Calculated properties

PBEsol ΔSCF on r2SCAN+rVV10 geometries predicts that a C atom (in a molecule with no bond to the surface; bonded to H and 2 C; one of 4 alike) of intact adsorbed benzotriazole on α-cristobalite SiO2(101) with 4.9 single silanols per nm² (coverage 0.61 per nm²) (remark: not checked against measurements) has a core-level C 1s binding-energy shift (relative to C bonded to H and 2 C in gaseous benzotriazole, a mean over 4 such atoms) of -0.06 eV.
r2SCAN+rVV10 gives (001)-oriented polar orthorhombic HfO2 (space group Pca2_1) between short-circuited titanium-terminated TiN(111) electrodes (8 cation planes thick, rock-salt TiN strained to fit the film, abrupt single-domain model, polarization counted from cubic fluorite, with 1/2 O removed and 1/2 F added for each outermost cation at its top interface, polarized toward the top interface, at the interface that the polarization points toward) (remark: not checked against measurements) a largest outward offset of the film's O from its terminal cation layer of 1.37 Å.
r²SCAN gives an O atom (neighbours Ga at 1.85 Å (which has 4 O), Ga at 1.86 Å (4 O), Zn at 1.95 Å (3 O); 4.87 Å from the defect) at an O vacancy holding one H (charge 0; as H on metal; the missing O was bonded to 1 In and 3 Zn; nearest metals Zn at 1.8 Å, Zn at 1.9 Å, In at 2.1 Å, Zn at 2.3 Å and Zn at 3.4 Å) in reduced-density amorphous InGaZnO4 (ρ = 4.75 g cm⁻³) (remark: a learned potential made the glass; this form is never the stable one in HSE06) a l = 0 component of the spin population in the atom's PAW augmentation sphere of 0.007 electrons and a p component of the local spin magnetization in the PAW sphere of 0.046 electrons.
HSE06 at r2SCAN's lattice gives B on Al's site next to Mg on Al's site in wurtzite AlN [P63mc] (charge +1, Cs symmetry) a defect bond length d_B-N (shortest) of 1.474 Å.
HSE06 gives Hf(Zr)-Ge(Zr) in monoclinic zirconia [P2_1/c] (charge -1, spin 1/2, about C1 symmetry, nucleus: O with 3 Zr at 2.09 to 2.17 Å, 2.58 Å from the atom with the most spin) (remark: this charge is never the stable one) an integrated p spin density inside the atomic PAW sphere of 0.045 electrons.
ωB97M-V//ωB97X-D3(BJ) predicts that the gas-phase reaction Mo(OH)2F4 + H2O → Mo(OH)3F3 + HF (remark: this method missed its lab check on activation energies) has an enthalpy barrier at 298 K with respect to the free reactants on the singlet potential energy surface of 42.5 kJ/mol.
r²SCAN predicts that the metal with the most spin at an O vacancy holding one H (charge 0; with one electron trapped on metals) in amorphous mixed oxide of indium, gallium and zinc in the atomic proportions 4:2:3 (remark: not checked against measurements; a learned potential made the glass; this method's Ga and In couplings were 30 to 70% too small in two measured radicals; the isotropic part lacks core polarization; such forms are almost never the stable ones; most sites may ionize in a larger cell; some sites have a separate and much higher structure than the next lower charge's) has an isotropic ¹¹⁵In hyperfine coupling, mean over 8 sites where that is In of 3849 MHz, a minimum isotropic ¹¹⁵In hyperfine coupling constant among 8 sites where that atom is In of 2253 MHz, a Fermi-contact term of the ¹¹⁵In hyperfine interaction (highest value among 8 sites where that atom is In) of 6630 MHz, a scatter (1σ) of the isotropic ¹¹⁵In hyperfine coupling over 8 sites where that is In of 1595 MHz, an isotropic ¹¹⁵In hyperfine constant averaged over the 3 sites coordinated by 3 O of 4882 MHz and an isotropic ¹¹⁵In hyperfine constant averaged over the 3 sites coordinated by 4 O of 3673 MHz.
harmonic transition-state theory on r2SCAN+rVV10//rev-vdW-DF2 gives the WSi2(112) surface reaction WO2Cl2* → WOCl2* + O* (tetragonal structure, Si-terminated slab, 12.1 at./nm² of preadsorbed O) (surface cell area 1.24 nm²) (remark: the same calculation in rev-vdW-DF2 missed its lab check on clean surfaces' barriers; the barrier may be far too high, as the path may not begin at the reactant's lowest pose; the surface itself rearranges; the layer rearranges into a higher form than its reference, and a lower one may exist; may include a further rebuilding of the surface; only an estimate, as no saddle converged; may be too fast, as any rise to the separated fragments isn't counted) a log10 of the reactive sticking coefficient at 300 °C, neglecting site blocking by the layer of 0.0.
a mean-field microkinetic model on r2SCAN+rVV10//rev-vdW-DF2 (worse than guessing on published processes) gives thermal atomic layer deposition of Co on Co(0001) from CoCl2 and (CH3)2NNH2, with CoCl2 dosed first (doses: 10 Pa for 2 s then 100 Pa for 10 s, with 5 s purges) (remark: this model missed its lab check; growth may be false or begin too cold, as the functionals may put it too far downhill; no growth of Co) a net number of Co atoms deposited per unit area per cycle at 300 °C of 0.00 atoms/nm² and a net number of Co atoms deposited per unit area per cycle at 400 °C of 0.00 atoms/nm².
ωB97X-D3(BJ) predicts that the gas-phase ligand exchange Ga(C2H5)2F + Zn(C2H5)2 → Ga(C2H5)3 + Zn(C2H5)F has a length of the reacting Ga–F bond in the first reactant of 1.78 Å, a Mayer's bond order for the reacting gallium-fluorine bond in the first-listed reactant of 0.91, a Hirshfeld charge of Ga in the first reactant of 0.57 e, a length of the zinc–carbon bond that reacts in the second reactant of 1.96 Å, a Mayer bond order of the reacting Zn-C bond in the second reactant of 0.97 and a q_Hirshfeld(Zn) in reactant 2 of 0.48 e.
rev-vdW-DF2 gives the reaction Co(EtCp)* + H* → Co* + EtCpH* on Co/Si-terminated CoSi2(110) (EtCpH: 1-ethylcyclopentadiene) a TS Co···C distance (bond cleavage) of 2.25 Å, a C-H bond length in the transition state (forming bond) of 1.47 Å, a ν‡ (magnitude of the imaginary frequency, fixed slab) of 1070 cm-1, a Bader charge on the adsorbate in the transition state (net) of -0.28 e and a zero-point energy correction to the forward activation energy of -0.14 eV.
rev-vdW-DF2 gives the decomposition of Co(CH2CHCH2)(CO)3* to Co(CH2CHCH)(CO)3* + H* over Co/Si-terminated CoSi(100) in the presence of coadsorbed CO (3.8 nm⁻²) (surface cell area 1.56 nm²) (remark: this method missed its lab check on clean surfaces' barriers; the clean surface was searched harder than the layer; the clean surface's value is doubtful; the clean surface's cell may differ in width; it binds differently on the clean surface) a ΔETS relative to the clean surface (gas-phase reference for both) of 0.37 eV.
rev-vdW-DF2 predicts that the band of the Si-N stretch of NH2 bonded to Si (2 modes per cell) at the reacting site after the step N-H* + SiMe3(NMe2) → N-SiMe3* + HNMe2 on NH2/H-terminated Si(100)-(2×1) (one of each per dimer, all NH2 on the same side of the dimer row) (cell area 1.2 nm²) (remark: the product may have lower forms) has an intensity-weighted band centre (harmonic) of 765 cm-1.
HSE06 gives v(O)-Al(Hf) in orthorhombic hafnium oxide (HfO2) [Pca2_1] (charge 0, spin 1/2, on the O site with 4 Hf at a mean 2.18 Å, about C1 symmetry, nucleus: O with 4 Hf at 2.12 to 2.22 Å, 2.21 Å from the atom with the most spin) (remark: the electron may be partly the host's own) an integrated p spin density inside the atomic PAW sphere of 0.013 electrons.
LC-ωPBE-D3(BJ)/SMD//B3LYP-D4 gives the O–O-preserving pathway for Hf–N cleavage by H2O2(aq) in a HfF3-NHHf(OH)3 cluster representing the oxidized surface of hafnium nitride (3 additional explicit water molecules, 1 M etchant, pathway in which the metal first binds the incoming group) (remark: this method missed its lab check; includes the metal's uptake of water; the metal may hold too few waters; forms with a further bridge, which can be much lower, were left out) a relative Gibbs energy of the pre-reactive complex (25 °C, separated reactants as zero) of -181.5 kJ/mol, an activation free energy from the separated reactants to the first transition state (Hf–O bond formation) at 25 °C of -156.7 kJ/mol, a ΔG of the first intermediate (bond unbroken, new non-aqua ligand on the metal) vs. separated reactants at 25 °C of -192.9 kJ/mol, a ΔG of TS2 vs. separated reactants (H transfer, 25 °C) of -192.6 kJ/mol, a ΔG(IM2) relative to isolated reactants (bond unbroken, new metal-bound group other than H₂O, T = 25 °C) of -208.6 kJ/mol and a ΔG(separated reactants → Hf-N cleavage TS3) at 25 °C of -134.8 kJ/mol.
r²SCAN predicts that cleavage on the (10-10) plane of hexagonal silicon carbide (SiC) [P6_3mc] (6H polytype, a cut that shares one atomic plane's atoms between the two sides, with Si and C outermost on both sides) (remark: this cut was chosen for its relaxed work, and a flat one may break fewer bonds) has an unrelaxed E_sep (opening δ = 0.15 Å) of 0.282 J/m2, an unrelaxed E_sep (opening δ = 0.3 Å) of 0.929 J/m2, an unrelaxed E_sep (opening δ = 0.45 Å) of 1.737 J/m2, an unrelaxed E_sep (opening δ = 0.54 Å) of 2.250 J/m2, an unrelaxed E_sep (opening δ = 0.6 Å) of 2.592 J/m2 and an unrelaxed E_sep (opening δ = 0.8 Å) of 3.701 J/m2.